Calculated properties

Ti<sub>3</sub>B<sub>2</sub>O in #65; r²SCAN (remark: the magnetic order is undecided); total magnetic moment per atom: 0.00 μB/atom
ordered Ga<sub>0.5</sub>Al<sub>1.5</sub>O<sub>3</sub> in #12; r²SCAN; total magnetic moment per atom: 0.00 μB/atom
Sr16Mn8O29 in P1; r2SCAN+U; total magnetic moment per atom: 0.00 μB/atom
Zn2SiS4 in I-42m; r²SCAN; total magnetic moment per atom: 0.00 μB/atom
Cs<sub>2</sub>Mg<sub>2</sub>Se<sub>2</sub>S in #139; HSE06; total magnetic moment per atom: 0.00 μB/atom
zirconium niobium oxide (ZrNb<sub>2</sub>O<sub>7</sub>) in #15; r²SCAN; total magnetic moment per atom: 0.00 μB/atom
hafnium cobalt beryllium silicide (Hf<sub>3</sub>Co<sub>4</sub>Be<sub>7</sub>Si) in #225; r²SCAN (remark: the magnetic order is undecided); total magnetic moment per atom: 0.00 μB/atom
Ta2GeC in P63/mmc; r²SCAN; total magnetic moment per atom: 0.00 μB/atom
RbKAgSeCl in #186; r2SCAN+rVV10; total magnetic moment per atom: 0.00 μB/atom
MnAl4 in Im-3m; r²SCAN; total magnetic moment per atom: 0.00 μB/atom
Ir<sub>2</sub>Pt<sub>2</sub>Cu intermetallic in #164; r²SCAN; total magnetic moment per atom: 0.00 μB/atom
Hf3Zr9O4 in R32; r²SCAN; total magnetic moment per atom: 0.00 μB/atom
Ba<sub>2</sub>AlTaO<sub>6</sub> (barium aluminum tantalate) in #225; r2SCAN+rVV10; total magnetic moment per atom: 0.00 μB/atom
Bi12GeO20 in I23; r²SCAN; total magnetic moment per atom: 0.00 μB/atom
Y<sub>5</sub>NiBi<sub>2</sub> intermetallic in #62; PBEsol; total magnetic moment per atom: 0.00 μB/atom
Ca<sub>3</sub>La<sub>3</sub>RuPd<sub>5</sub>Sn<sub>3</sub> in #38; r²SCAN; total magnetic moment per atom: 0.00 μB/atom